Calculated properties

Task: estimate the DFT (PBEsol) result for tetragonal TiCrN2 in #123.
Answer: frequency of the lowest Γ-point optical mode (negative values denote imaginary frequencies) 152.2 1/cm

Task: estimate the DFT (PBEsol) result for the neutral point defect Ag_S in tetragonal Ag2GaAlS4 in #82 (supercell size: 32 atoms).
Answer: avg. 1NN radial relaxation around the defect (+ outward, − inward) 0.239 Å and maximum atomic displacement in the host lattice 0.669 Å

Q: What does DFT (PBE) give for tetragonal IrPd in #123 (remark: doubtful)?
A: The avg. Fermi velocity vF is 3.899 10⁵ m/s.

Task: estimate the r²SCAN+D4 result for the point defect Bi_S in trigonal sulfur in #152 (on 1 of 27 sublattice sites) (remark: doubtful: it includes the strain energy of another functional's geometry).
Answer: energy of substitution 0.4 eV

Q: What does DFT (PBEsol) give for the (11-20) surface of CdZnS2 in P3m1 (7.9 Å film)?
A: The calculated electronic band gap is 2.2 eV.

Task: estimate the DFT (PBE) result for orthorhombic CdZn3S3Te in #25.
Answer: length of lattice vector a 4.066 Å, b 4.067 Å, c lattice constant 11.51 Å, density ρ 4.646 g/cm3, average nearest-neighbor distance 2.446 Å and average distance d_avg from S to the 4 nearest atoms 2.453 Å

Q: What does revPBE+D3 give for the (11-20) surface of Sr2Cl2BrI in R3m (9.6 Å film)?
A: The calculated direct gap Eg,dir is 4.049 eV.

Q: What does rev-vdW-DF2 give for an atomically thin sheet of hexagonal tungsten disulfide in #194 (4-layer stack)?
A: The hole conductivity effective mass (directional harmonic mean) is 0.624 m_e.

Task: estimate the SCAN result for orthorhombic Ta3W5 in #47.
Answer: DOS within ~0.4 eV of EF 0.538 states/eV per atom

Task: estimate the r2SCAN meta-GGA result for the neutral point defect V_Ga (site 4 of 5) in triclinic InGa5N6 in #1 (supercell size: 24 atoms).
Answer: max. atomic spin moment ms 0.566 μB

Task: estimate the DFT (PBE) result for the (11-20) surface of hexagonal TaNb3N4 in #187 (thickness t = 7.4 Å).
Answer: γ_surf 2.5 J m-2

Task: estimate the DFT (PBE) result for a neutral Zn vacancy (site 1 of 2) in 4H-ZnS in P63mc (32-atom cell).
Answer: avg. 1NN radial relaxation around the defect (+ outward, − inward) -0.018 Å and maximum atomic displacement in the host lattice 0.059 Å

Task: estimate the DFT-LDA result for the point defect In_Mo in trigonal WMoC2 in #164 (25% In doping).
Answer: length of lattice vector a 2.916 Å, c lattice constant 5.667 Å, doped-site bond distance d_avg, averaged over the 6 nearest neighbours 2.298 Å and ΔV_atom/V_atom 3.223 %

Q: What does DFT (PBE) give for orthorhombic Mo3FeCo2B3 in #38 (remark: doubtful: it includes the strain energy of another functional's geometry)?
A: The enthalpy of mixing ΔH_mix from the P-62m end members MoFeB and MoCoB is -2.784 meV/atom.

Task: estimate the r2SCAN meta-GGA result for the point defect Se_Sb in rhombohedral In2PSb in #160 (on 1 of 7 sublattice sites).
Answer: DOS within ~0.4 eV of EF 0.144 states/eV per atom

Q: What does HSEsol give for monoclinic HfZrTi2S8 in #3?
A: The calculated electronic band gap is 1.2 eV.